First-principles data

[B2GP-PLYP-D3(BJ)//ωB97X-D3(BJ)] the gas-phase dissociative electron attachment e⁻ + OsO3 → OsO2⁻ + O (remark: not checked against measurements): 0 K thermochemical limit for the reaction = 3.58 eV
[PBE0-D3(BJ)//ωB97X-D3(BJ)] electron-impact production of S⁺ from gaseous LaS with neutral La and 2 free electrons in the final state (remark: not checked against measurements; includes a large, rough spin-orbit shift; an atom's spin-orbit lowering may be too small): 0 K thermochemical limit for the reaction = 16.17 eV